DFT results

BiTeI in P3m1, #156 by r2SCANh => theoretical direct gap E<sub>g</sub>^dir 2.03 eV [experiment: BiTeI (P-3m1): band gap = 0.38 eV]
K<sub>2</sub>Mo<sub>2</sub>O<sub>7</sub> in P-1, #2 by HSEsol => E<sub>f</sub> -2.10 eV per atom